formula	case	theory	remark	ΔRA relative to the clean boundary [fΩ m²]	RA [fΩ m²]	average reflection probability R [%]	ballistic Landauer conductance per unit area [×10¹⁵ S/m²]
H at the Σ17 (530)[001] symmetric tilt grain boundary in bcc Mo	interstitial, 1.15 solute atoms per nm²	PBEsol + Landauer transport	the same calculation in r2SCAN missed its lab check on pure metals' clean boundaries; may not be converged	-0.020	0.791	49.4	0.6248
ruthenium at the Σ5 [001](310) symmetrical tilt grain boundary in fcc copper	substitutional at Cu site, 2.47 solute atoms/nm²	r2SCAN + Landauer transport	this method missed its lab check on pure metals' clean boundaries; what a magnetic solute adds depends strongly on the functional; the functionals differ on the solute's moment; may not be converged	0.24	0.393	31.0	0.7889
C at the Σ7 (0001) twist grain boundary in hcp Ru	interstitial, 2.26 solute atoms per nm²	r2SCAN + Landauer transport	this method missed its lab check on pure metals' clean boundaries; the solute changed the boundary's structure; may not be converged	-0.044	0.583	49.6	0.8505
Cl substituting for Al at the Σ3 (111)[1-10] symmetric tilt grain boundary in CsCl-type NiAl	1.76 solute atoms per nm²	PBEsol + Landauer transport	the same calculation in r2SCAN missed its lab check on pure metals' clean boundaries; may not be converged	0.43	1.11	54.6	0.4921